{"compound": "H2Se on bare C54-phase TiSi2(001)", "system": "molecular adsorption, coverage 0.64 nm⁻²", "method": "r2SCAN+rVV10", "remark": "the thin slab distorts; the surface is metastable, as it has a lower form; at best metastable, as a reacted form is lower in r2SCAN+rVV10", "shortest bond from adsorbate Se to surface Ti [angstrom]": 2.72, "largest Δd(Se-H) on adsorption [angstrom]": 0.014}